Calculated properties

According to r2SCAN+U+rVV10, Cl6CrSc [#5] has a mean Bader basin volume (Sc) of 9.5 Å³, a mean Bader basin volume (Cr) of 9.1 Å³ and a mean Bader basin volume (Cl) of 28.8 Å³.

According to r²SCAN, As2LaRu2 [#129] has a states at the Fermi level of 0.63 per eV per atom.